Computed values

* molybdenum impurity at the CSL Σ5 (310)[001] symmetric tilt boundary in fcc iridium, substituting for Ir 1.8 Å from the boundary plane, one solute atom per 0.94 nm²: r²SCAN (remark: this method missed its lab check) dopant or impurity segregation energy, bulk Ir substitutional site as zero (negative if trapped) 0.23 eV